According to rev-vdW-DF2//r2SCAN+rVV10, the reaction O-AlH2(NEtMe2)* + H2O → O-AlH(OH)(NEtMe2)* + H2 (co-reactant's ligand exchange; following O-H* + AlH3(NEtMe2) → O-AlH2(NEtMe2)* + H2; the grafted Al is bonded to one O of the surface) on α-cristobalite SiO2(101) with 4.9 single silanols per nm² (1.63 nm² cell) (remark: r2SCAN+rVV10 missed its lab check on barriers) has an activation barrier (from the adsorbed state) of 0.52 eV, a transition-state energy (relative to the separated reactants) of -0.19 eV and a reverse barrier (from the adsorbed products) of 1.41 eV.